First-principles data

With r2SCAN, we obtain for rhombohedral Ba<sub>3</sub>Cd<sub>2</sub>O<sub>3</sub>S<sub>2</sub> in R3m (anion: S) an energy change on hydrolysis to give H<sub>2</sub>S of -0.05 eV per H₂O.